Computed values

Crystal; Space group; System; Theory; Remark; Result
ligand-exchange pathway from Ga(CH3)3 + SiCl(CH3)3 to Ga(CH3)2Cl + Si(CH3)4 in the gas phase; -; -; ωB97M-V//ωB97X-D3(BJ); -; "Eckart tunneling coefficient of the highest-lying transition state at 100 °C 1; Eckart tunneling coefficient of the highest-lying transition state at 200 °C 1; Eckart tunneling coefficient of the highest-lying transition state at 300 °C 1; Eckart tunneling coefficient of the highest-lying transition state at 400 °C 1"
reaction Si3H8* → SiH3SiHSiH3* + H* on Si-terminated tetragonal MoSi2(112) precovered with 3.6 (Cp) per nm²; -; 1.65 nm² cell; harmonic transition-state theory on RPBE//rev-vdW-DF2; "the barrier may be too high, as the path starts above the reactants' lowest state; the layer rearranges into a higher form than its reference, and a lower one may exist; the search may have missed a lower arrangement of the layer; the reactant is unbound in this method, so this means little"; "log10 of the forward rate constant in s⁻¹ at 200 °C -12.0; log10 of the forward rate constant in s⁻¹ at 300 °C -7.9; log10 of the forward rate constant in s⁻¹ at 400 °C -5.0"
the gas-phase silylation MoH2Cp2 + SiHCl3 → MoH(SiCl3)Cp2 + H2; -; -; ωB97X-D3(BJ); -; "ΔS_rxn at 298 K and 1 bar -57.6 J/(mol K); ZPE correction to ΔH_rxn -12.2 kJ/mol"
β-silicon nitride; -; Al–vacancy defect pair (Al_Si–V_N), on the N site with 3 Si neighbours at a mean 1.73 Å, net spin 1 μB at charge +1 and 0 μB at charge 0; DD-r²SCAN; one charge is never the lowest (negative U); "generalized coordinate change ΔQ, charge states +1/0 3.00 amu^½ Å; ΔR_max between charge states +1 and 0 0.32 Å"
first transition state for In–O bond cleavage in InF2(H2O)-OIn(OH)2(H2O) (In2O3 cluster model) by H3PO4 in water; -; "3 further explicit waters, etchant at 1 mol/L, a path on which the metal first binds the new group; at this point: In-O forms"; ωB97M-V/SMD//B3LYP-D4; -; "Wiberg bond order (WBO) of the indium–oxygen bond to the leaving group 0.43; partial charge on the central In from IAO population analysis 1.68 e; IAO charge on the leaving O -0.88 e; bond order (Wiberg) of the nascent In–O bond 0.08"
clean Si(100)-p(2×2) surface with asymmetric dimers; -; "C atom (in C6H18N3Ti; bonded to 3 H and N; C-N 1.44 Å; one of 5 alike) of the adsorbed product of the step Ti(NMe2)4 → Ti(NMe2)3* + NMe2*, coverage 0.85 per nm²"; HSE06 ΔSCF on r²SCAN+rVV10 geometries; "its lab check passed, but had no case like this; the product may have lower forms"; C 1s core-level binding energy (CLBE, from the surface's pre-adsorption vacuum level, aligned to one measured peak) 291.07 eV
titanium nitride (TiN); No. 225; ordered alloy formed by replacing 1 out of every 8 Ti atoms with Cr, neutral Ti7CrN8 cell of symmetry Fm-3m, in tension along [100], other stresses relaxed; r²SCAN; "the structure may change to another form before the highest stress; the magnetic moment jumps along the path"; "bond distance r_Cr–N (bond with the largest elongation, ε_tensile = 7.5%) 2.300 Å; bond distance r_Cr–N (bond with the largest elongation, ε_tensile = 10%) 2.454 Å; bond distance r_Cr–N (bond with the largest elongation, ε_tensile = 12.5%) 2.541 Å; bond distance r_Cr–N (bond with the largest elongation, ε_tensile = 15%) 2.621 Å; bond distance r_Cr–N (bond with the largest elongation, ε_tensile = 17.5%) 2.690 Å; bond distance r_Cr–N (bond with the largest elongation, ε_tensile = 20%) 2.762 Å"
Zn2SnO4 (P4122) with W on 3.12% of the Zn sites (7.7×10²⁰ cm⁻³); -; periodic array of neutral dopants, site beside 6 O, at the undoped r2SCAN lattice, site symmetry 2, no spin-orbit coupling; LAK on r²SCAN geometries; the same calculation in HSE06 missed its lab check; "increase in the optical gap ΔEg,opt (undoped host, rigid bands, equal electron density) 0.942 eV; optical effective mass m*_opt from rigidly filling the undoped host's conduction band with as many electrons 0.400 m_e; unscreened intraband plasma energy ħω_p of the dopant-free host with the Fermi level rigidly shifted to the same electron density 1.63 eV"
Ni(111) substrate under thermal ALD of Ni (Ni(dmap)2 dose, then HCOOH); -; doses: 10 Pa for 2 s then 100 Pa for 10 s, with 5 s purges, dmap: 1-dimethylamino-2-propoxide; a mean-field microkinetic model on optB88-vdW//rev-vdW-DF2 (worse than guessing on published processes); "this model missed its lab check; the model has no sink for the precursor's carbon, so any that stays limits growth"; ALD window lower temperature limit, 50–400 °C scan 300 °C
Me-amd adsorbed on Ru(10-15) precovered with 17.7 Si per nm²; -; 1.69 nm² cell, Me-amd: N,N'-dimethylacetamidinate; rev-vdW-DF2; "the surface itself rearranges; the layer rearranges into a lower form than its reference; the layer is metastable"; "adsorbate net charge from Bader charge analysis -0.85 e; adsorbate-induced work function change -1.24 eV; largest harmonic frequency of the adsorbed species 3086 1/cm"
interstitial N at the (011) twin boundary in NiSi with the MnP structure; -; one solute atom per 0.66 nm²; r²SCAN; not checked against measurements; E_seg,min (bulk interstitial reference in NiSi, negative = bound) -0.48 eV
α-cristobalite SiO2(101) surface with 2.4 OSi(CH3)3 and 2.4 OH groups per nm²; -; "O atom (in a molecule with no bond to the surface; bonded to H and S; donating an H bond to O) of intact adsorbed MeSO3H, coverage 0.61 per nm²"; r²SCAN on r²SCAN+rVV10 geometries; one of several forms of this termination; "O Bader charge (ground state) -1.32 e; Q_Bader of O (final state, incl. core-hole charge) -0.79 e; gain in QTAIM electron population of the adsorbate due to the core hole (exaggerates the charge transfer) 0.11"
wurtzite aluminum nitride; -; substitutional Li impurity at the Al site, net spin 3 μB at charge +1 and 2 μB at charge 0, in a metastable form at charge 0; r²SCAN; "the spin is unsure; such energies were too low in their lab check"; "vertical emission energy for recombination of a conduction band electron with the defect in charge state +1 4.33 eV; vertical hole photoionization energy of the defect in charge state +1 0.58 eV"
(Y, Al) co-substituted perovskite BaTiO3 (1 Y on Ba sites and 1 Al on Ti sites per 8 formula units); -; one quasi-random cell, stress-free, space group Cm; DD-PBE0 on r²SCAN+rVV10 geometries; not checked against measurements; calculated bandgap energy 3.65 eV
rutile SnO2; P42/mnm; F on O's site next to In on Sn's site, charge +1, spin 1/2, about Cs symmetry, nucleus: Sn with 5 O at 2.00 to 2.06 Å and 1 F at 2.17 Å, 3.91 Å from the atom with the most spin; HSE; the isotropic part lacks core polarization; "isotropic ¹¹⁹Sn hyperfine coupling constant A_iso 10.9 MHz; A_dip(¹¹⁹Sn) (A∥ = A_iso + 2A_dip) -0.34 MHz"
non-crystalline Ga-Zn oxide of metal composition Ga:Zn = 1:1; -; "O atom (of a hydroxyl; neighbours Zn at 2.05 Å (which has 4 O), Ga at 2.08 Å (5 O), Zn at 2.15 Å (4 O); H at 0.978 Å; 0.98 Å from the defect) at interstitial H (charge +1; as a hydroxyl; nearest metals Zn at 2.4 Å, Ga at 2.4 Å, Zn at 2.4 Å, Ga at 2.6 Å and Zn at 3.0 Å)"; LAK on r²SCAN geometries; "such values missed their lab check; a learned potential made the glass"; "¹⁷O quadrupole coupling constant (C_Q) -5.99 MHz; quadrupolar asymmetry parameter ηQ 0.29"
dissociation of adsorbed cyclo[C(CH3)(SiI)CHCHCHCH] into adsorbed methylcyclopentadienyl (MeCp) and adsorbed SiI on the Sc/Si-terminated (010) surface of ScSi, with lattice axes c < a < b; -; -; rev-vdW-DF2; "this method missed its lab check; the path may rise further; the barrier may be far too high, as the path may not begin at the reactant's lowest pose; only an estimate, as no saddle converged; further bonds break past the saddle"; forward activation barrier from the adsorbed reactant 0.84 eV
transition state for diffusion of C into the N-terminated ε-TaN(10-11) surface; -; 1.2 C atoms/nm², between its most stable site up to 2.15 Å deep and that 2.15 to 4.3 Å deep; rev-vdW-DF2; the saddle leads to a state with a displaced host atom; "vertical offset of C above the highest atoms of the clean substrate -3.73 Å; shortest C–Ta distance 1.99 Å; shortest C–N distance 2.38 Å; net charge on carbon (Bader partitioning) -1.32 e"
otherwise H-covered cubic SiC(001)-2×1 (3C polytype); -; reaction SiHCl3(g) → SiCl3* + H* (dissociative adsorption) at the two atoms of one dimer (bare Si and bare Si), 1.52 nm² cell; r²SCAN+rVV10; this method missed its lab check on barriers; "forward reaction barrier from the adsorbed state 0.40 eV; transition state energy with respect to the isolated reactants -0.11 eV; ΔE‡_rev 2.80 eV; ΔE‡_overall, largest rise from any state to a subsequent one 0.40 eV"
BeO in the wurtzite structure; -; stress-free, uniform polarization reversal through the layered hexagonal structure; r²SCAN; "the same calculation in r2SCAN+rVV10 missed its lab check; the saddle didn't fully converge; real films switch at far lower fields"; "theoretical intrinsic coercivity from the steepest slope of the polarization-reversal path, forward 50.0 MV/cm; ideal coercive field from the steepest point of the switching energy profile, backward 51.5 MV/cm"
HfZrO4; Pc; Si on Hf's site next to a vacancy of O, polar orthorhombic phase, Hf and Zr in alternate (001) planes, charge +1, spin 1/2, on the O site with 2 Hf and 2 Zr at a mean 2.19 Å, about C1 symmetry, nucleus: O with 2 Hf at 2.14 to 2.20 Å and 2 Zr at 2.15 to 2.26 Å, 2.2 Å from the atom with the most spin; HSE; this charge is never the stable one; PAW-sphere p spin population of the atom 0.011 electrons
amorphous Ga-Zn oxide (Ga:Zn = 1:2); -; "O atom (bonded to 1 Ga and 2 Zn; 3.43 Å from the defect) at interstitial H (charge -1; as H on metal; nearest metals Zn at 1.7 Å, Ga at 1.8 Å, Ga at 2.7 Å, Zn at 2.8 Å and Zn at 3.0 Å)"; LAK on r²SCAN geometries; "such values missed their lab check; a learned potential made the glass; usually not the lowest form at this charge; includes a lasting rearrangement of the glass; the sign means little, as η is near 1"; ¹⁷O quadrupole coupling constant (C_Q) 2.74 MHz
ligand-exchange pathway from GaF3 + GeH4 to GaHF2 + GeH3F in the gas phase; -; -; transition-state theory with Eckart tunneling on r²SCAN-D4//ωB97X-D3(BJ); not checked against measurements; "log₁₀ of the rate coefficient in cm³ molecule⁻¹ s⁻¹ at 100 °C in the high-pressure limit -15.4; log₁₀ of the rate coefficient in cm³ molecule⁻¹ s⁻¹ at 200 °C in the high-pressure limit -14.8; log₁₀ of the rate coefficient in cm³ molecule⁻¹ s⁻¹ at 300 °C in the high-pressure limit -14.4; log₁₀ of the rate coefficient in cm³ molecule⁻¹ s⁻¹ at 400 °C in the high-pressure limit -14.1"
non-crystalline In-Zn oxide of metal composition In:Zn = 1:3; -; "Zn atom (bonded to 4 O; 3.05 Å from the defect) at interstitial H (charge -1; as a hydroxyl; nearest metals Zn at 2.4 Å, Zn at 2.4 Å, Zn at 2.7 Å, Zn at 2.8 Å and Zn at 2.9 Å)"; r²SCAN; "not checked against measurements; a learned potential made the glass; it may ionize in a larger cell; metals trap two of the electrons, and in HSE06 such forms are almost never as stable as charge +1; includes a lasting rearrangement of the glass; without the cell's charged background, about 0.2 eV higher per unit of positive charge; with the core hole its sign may differ"; "Zn 1s binding energy shift in the initial-state approximation, relative to the Zn mean in the pristine film 0.09 eV; ΔEB(Zn 1s, initial state) with respect to the same site in the defect-free cell -0.29 eV"